With RPBE, we obtain for antimony diffusion along the (10-12)[1-210] symmetric tilt grain boundary in hexagonal close-packed ruthenium (remark: the same calculation in r2SCAN missed its lab check) a total activation energy for diffusion along [1-210] of 3.21 eV, a total activation energy for diffusion along [10-1-1] of 3.66 eV, a change in diffusion activation energy from bulk to boundary (direction of lowest activation energy) of -1.18 eV and an activation energy in the easiest direction minus the bulk value, plus the segregation energy of -1.56 eV.
With HSE06 on r2SCAN geometries, we obtain for an O atom (bonded to 1 In and 2 Ga; 3.63 Å from the defect) at interstitial H (charge -1; as a hydroxyl; nearest metals In at 2.5 Å, In at 2.5 Å, In at 2.5 Å, Ga at 2.9 Å and Ga at 3.1 Å) in amorphous In-Ga oxide (In:Ga = 1:2) (remark: such values missed their lab check; a learned potential made the glass; metals trap two of the electrons, and in HSE06 such forms are almost never as stable as charge +1; includes a lasting rearrangement of the glass) a ¹⁷O quadrupole coupling constant (C_Q) of -3.65 MHz.
With DD-PBE0 + transition-state theory with r2SCAN prefactors, we obtain for F on O's site in amorphous InGaZnO4 of low density (5.24 g/cm³) (mean over sites) (remark: a learned potential made the glass; not checked against measurements; a lower hop is often missed; one hop doesn't show how mobile it is) a log₁₀ of the minimum-barrier F site-to-site hop rate (per s), charge +1, at 100 °C of -4.6, a log₁₀ of the minimum-barrier F site-to-site hop rate (per s), charge +1, at 250 °C of 0.5 and a log₁₀ of the minimum-barrier F site-to-site hop rate (per s), charge +1, at 400 °C of 3.4.
Calculations on an O atom (bonded to N, and to Si of the surface) of intact adsorbed N2O on pristine β-Si₃N₄(0001) (coverage 0.67 × 10¹⁴ cm⁻²) with r2SCAN on r2SCAN+rVV10 geometries (remark: the surface is metastable, as it has a lower form) yield a Q_Bader of O (ground state) of -0.91 e.